First-principles data

Calculations on gallium-site silicon (Si_Ga) (3-fold site) in SnGa5Ba5 (space group #187) (1 in 20) with r2SCAN yield a lattice constant a of 5.995 Å, a lattice constant c of 10.98 Å, a mean distance from the doped site to its 3 nearest neighbours of 2.618 Å and a change in volume per atom of -0.313 %.

Calculations on Al3RhIr2Hf3 (space group #189) with r2SCAN yield a lattice constant a of 7.179 Å, a lattice constant c of 3.410 Å, a density of 12.04 g/cm³, a mean distance to the nearest neighbour of 2.644 Å and a shortest distance between two atoms of 2.522 Å.